| Crystal | Case | Theory | Remark | Result |
|---|---|---|---|---|
| ferroelectric o-phase (Pca21) HfO₂ (001) layer between two grounded Ti-terminated TiN (111) contacts | 8 cation planes thick, rock-salt TiN strained to fit the film, abrupt single-domain model, polarization counted from cubic fluorite, with 1/2 O removed and 1/2 F added for each outermost cation at its top interface, polarized away from the top interface | PBEsol with a finer k-mesh on r2SCAN+rVV10 geometries | not checked against measurements; includes any change in the interface's reconstruction | energy change from the stoichiometric interface (relative to O2 and F2 at 0 K, uncorrected) 0.93 eV per O replaced |
| ferroelectric o-phase (Pca21) ZrO₂ (001) layer between two grounded Ti-terminated TiN (111) contacts | 8 cation planes thick, rock-salt TiN strained to fit the film, abrupt single-domain model, polarization counted from cubic fluorite, with 1/2 O removed and 1/2 N added for each outermost cation at its top interface, polarized away from the top interface | LDA on r2SCAN+rVV10 geometries | not checked against measurements; includes any change in the interface's reconstruction | energy change from the stoichiometric interface (relative to O2 and N2 at 0 K, uncorrected) 2.09 eV per O replaced |